Simulation summary

Formula & Space group & Case & Theory & Remark & Enthalpy of formation [eV atom⁻¹] & experiment \\
\hline
FeCoAl$_2$ & #123 & - & DFT (PBEsol) & - & -0.51 & - \\
Ti5In3 & Cmmm & - & DFT (PBEsol) & - & -0.16 & - \\
InB$_2$N$_2$P & #156 & - & LAK & doubtful: it includes the strain energy of another functional's geometry & -0.02 & - \\
Cs$_3$Rb$_2$AuSbP & #160 & - & HSE06 hybrid DFT & - & -0.42 & - \\
Hg$_6$S$_4$SeTe & #8 & - & DFT-LDA & doubtful: it includes the strain energy of another functional's geometry & -0.19 & - \\
Mg$_4$ZrAg$_5$ & #123 & - & HSE06 hybrid DFT & doubtful: it includes the strain energy of another functional's geometry & -0.17 & - \\
ZnGaAlSe$_4$ & #82 & - & r2SCAN meta-GGA & - & -0.88 & - \\
Hf2Ti4NiSb & Pm & - & PET-OMat-S (machine-learned potential) & - & -0.21 & - \\
Cd$_3$ZnS$_3$Te & #156 & - & PET-OMAD-S (machine-learned potential) & - & -0.54 & - \\
RbYbO$_2$ & #166 & - & MACE-MPA-0 (machine-learned potential) & - & -2.05 & - \\
Co7Ag & P-6m2 & - & BEEF-vdW & doubtful: it includes the strain energy of another functional's geometry & 0.21 & - \\
Cr2Zn2CoNi & Amm2 & - & PET-OMat-S (machine-learned potential) & - & 0.03 & - \\
Zr$_5$Zn$_2$C$_3$ & #166 & - & r²SCAN+SOC & doubtful: it includes the strain energy of another functional's geometry & -0.72 & - \\
P$_2$Te$_3$ & #12 & - & vdW-DF2 & - & 0.25 & - \\
Mn$_2$CoAl & #216 & - & SCAN & doubtful: it includes the strain energy of another functional's geometry & -0.20 & - \\
Ba3SiN3 & R-3 & - & HSE06 hybrid DFT & doubtful: two programs disagree under PBEsol & -0.78 & - \\
RhAgCu$_2$ & #25 & - & MS-B86bl & doubtful: it includes the strain energy of another functional's geometry & 0.15 & - \\
Ta$_2$RuSi$_2$ & #127 & - & DFT (PBEsol) & - & -0.61 & - \\
Ti$_4$Ga$_2$GeC & #164 & - & HSE06 hybrid DFT & doubtful: it includes the strain energy of another functional's geometry & -0.60 & - \\
KTlZn$_2$As$_2$ & #164 & - & r2SCAN meta-GGA & - & -0.38 & - \\
K2AgAuS2 & P-6m2 & P-6m2 order with 50% unlike pairs & PET-OMat-S (machine-learned potential) & - & -0.65 & - \\
Ba$_3$SiO & #74 & - & WC & doubtful: it includes the strain energy of another functional's geometry & -1.25 & - \\
HfMoSi3C5 & P3m1 & - & SCAN+rVV10 & - & -0.04 & - \\
PbZnSSe & #160 & - & HSE06 hybrid DFT & - & -0.59 & - \\
Al$_2$Ga$_2$P$_3$As & #156 & - & DFT (PBEsol) & - & -0.45 & - \\
ZnInPS & #160 & - & HSE06 hybrid DFT & - & -0.58 & - \\
K$_2$LiCuPbO$_4$ & #8 & - & DFT (PBEsol) & - & -1.19 & - \\
NaAuS2 & Cmcm & - & rSCAN & doubtful: it includes the strain energy of another functional's geometry & -0.55 & - \\
Ni3Pt5Si4 & C2 & - & HSE06 hybrid DFT & doubtful: it includes the strain energy of another functional's geometry & -0.69 & - \\
CaC$_2$ & #2 & P$\bar{1}$ configuration 1 prior to optimization & PBEsol+D3 & doubtful: it includes the strain energy of another functional's geometry & 0.08 & CaC2 (α): formation enthalpy -62.8 kJ/mol (298 K) \\
LiAg$_2$ & #227 & - & HSE06 hybrid DFT & - & -0.07 & - \\
TaWMo$_4$RuIr & #25 & - & r2SCAN meta-GGA & - & -0.08 & - \\